Simulation summary

| formula | case | method | mean separation of the defect's nitrogen atom from 3 neighbouring aluminum atoms [Å] |
|---|---|---|---|
| corundum (aluminum oxide) | substitutional N impurity at the O site complexed with a substitutional Cl impurity at the O site, C1 geometry, q = 0 | RPBE at r²SCAN's lattice | 1.849 |